compound  space group  case  functional  remark  result
TaRu₅Al₄  P1̄  neutral Al-on-Ru antisite defect (next to 6 Al, 6 Ru and 2 Ta), 30-atom cell, from the pure elements  rev-vdW-DF2  doubtful: it includes the strain energy of another functional's geometry  ΔEf 0.67 eV
BaPdInGa(112̄0) surface  R3m  8.9 Å film  rMS-RPBEl  doubtful  D(E) averaged from about 0.2 eV below to about 0.2 eV above EF 0.569 states/eV per atom
AuAg₅(101̄0) surface  P6̄2m  17.1 Å film  EAM (force field)  -  surface formation energy 1.04 J m⁻²
MgAl₂Se₃S  Cm  -  r2SCAN  doubtful  direction-averaged hole mass mh (harmonic mean) 0.780 m₀
In₄Al₂N₃P₃  Cm  substitutional Se on the P site (next to 2 Al and 2 In), 1 in 9  LDA  -  D(E) averaged from about 0.4 eV below to about 0.4 eV above EF 0.094 states/eV per atom
ilmenite-type zinc metagermanate  -  substitutional Pt on the Zn site, 1 in 8  LDA  -  theoretical E_gap (HOMO-LUMO) 0.092 eV
cubic perovskite strontium ferrate(IV)  Pm3̄m  substitutional B on the O site, 1 in 24  r2SCAN  -  D(E) averaged from about 0.4 eV below to about 0.4 eV above EF 0.148 states/eV per atom; spin polarization near EF -3.44 %; total magnetic moment per cell 36.75 Bohr magnetons; highest spin magnetic moment among all atomic sites 3.858 Bohr magnetons
NbMo₄  I4/m  -  PET-OMat-S (machine-learned potential)  -  formation energy from the elements -0.06 eV per atom
O1-NiO2  P-3m1  Sc substituting for Ni, 1 in 9  r2SCAN+D3(BJ)  doubtful  c-axis lattice parameter 4.364 Å
LaPtPdIn(112̄0) surface  R3m  9.2 Å film  rev-vdW-DF2  -  work function φ 4.02 eV
BaCu₂Ga₅  Immm  substitutional Ni on the Cu site, 1 in 8  LDA  -  D(E) averaged from about 0.4 eV below to about 0.4 eV above EF 0.333 states/eV per atom
Mg2Hg8SeS7Te2  C2  -  PBE0  -  theoretical bandgap energy 0.88 eV
MgFeRhPt  F-43m  -  HISS  -  D(E) averaged from about 0.2 eV below to about 0.2 eV above EF 0.136 states/eV per atom; spin polarization near EF 96.26 %; highest spin magnetic moment among all atomic sites 3.815 Bohr magnetons
SrPd2Sb2  P4/nmm  (100) surface, 13.9 Å film  r2SCAN+SOC  -  work function φ 4.07 eV
Co₂Pt₃Ni₄  C2/m  -  HSE06  -  theoretical bandgap energy 0.00 eV
La₂Rh₂In(100) surface  P4/mbm  3.8 Å film  r2SCAN  -  surface formation energy 1.00 J m⁻²